Calculated properties

Compound, Space group, Functional, Remark, Result
Ac3CuMn2O9, P-3m1, r²SCAN+U, -, volume 12.2 Å³ per atom
MgRu6P4, P-6m2, r²SCAN, "metallic, and in good metals electrons carry most of the heat", electronic thermal conductivity by Wiedemann Franz at 300 K 17 W/(m K); bulk over shear modulus 2.47; longitudinal sound speed 6.72 km/s; transverse sound speed 3.45 km/s; mean sound speed 3.86 km/s; Debye temperature 482 K; minimum lattice thermal conductivity 1.3 W/(m K)
Sc2NiIn, P4/mmm, r²SCAN, -, elastic constant (C11) 149 GPa; elastic constant (C12) 54.0 GPa; elastic constant (C13) 71.9 GPa; elastic constant (C33) 115 GPa; elastic constant (C44) 53.3 GPa; elastic constant (C66) 48.5 GPa
YMg₃Cu₈, R3m, r²SCAN, -, unscreened plasma energy of free electrons 4.40 eV; least unscreened plasma energy over polarisations 3.93 eV; lowest plasmon 11.98 eV; plasmonic quality −ε1/ε2 at 633 nm 1.1; sunlight absorbed by an opaque piece 26 %; daylight through a 10 nm film 36 %
C₆H₁₈AsCl₂NSi₂, P-1, r²SCAN+rVV10, -, electron mass (along [110]) 1.3 m_e
K₂YPaSe₄, P2/m, r²SCAN+rVV10, -, "electrons per atom (filled shells, Se 4p) 4.8; band centre from the Fermi level (filled shells, Se 4p) -3.89 eV"
HoTl, Pm-3m, r²SCAN, -, absorption of a small sphere in water (400 to 700 nm) 15 μm²/μm³; absorption of a small sphere in water (700 to 1350 nm) 4.2 μm²/μm³
Sc₄Pt₂AgGa, R-3m, r²SCAN, -, plasma frequency 4.34 eV; rms Fermi velocity 4.95 ×10⁵ m/s; resistivity times mean free path 13.3 ×10⁻¹⁶ Ω m²; lowest plasma frequency 4.14 eV; highest plasma frequency 4.44 eV; resistivity times mean free path along best axis 12.8 ×10⁻¹⁶ Ω m²
Fr₂Mg₃S₄, Ibam, r²SCAN+rVV10, -, energy above hull 0.0 meV/atom; density 4.21 g/cm³; formation energy with spin-orbit coupling -1.609 eV/atom
YRuRhB₂, I-4m2, r²SCAN, -, elastic constant (C11) 327 GPa; elastic constant (C12) 107 GPa; elastic constant (C13) 46.5 GPa; elastic constant (C33) 176 GPa; elastic constant (C44) 47.0 GPa; elastic constant (C66) 165 GPa
CuC3H6S3I, P-1, r²SCAN+rVV10, -, elastic constant (C24) 3.1 GPa; elastic constant (C25) 0.7 GPa; elastic constant (C26) 1.8 GPa; elastic constant (C34) -1.3 GPa; elastic constant (C35) -3.5 GPa; elastic constant (C36) 3.3 GPa
RbTlCu₂Br₄, I222, r²SCAN with spin–orbit coupling, -, valence spin splitting 0.00 meV; conduction spin splitting 280 meV; conduction spin splitting coefficient α 1.3 eV Å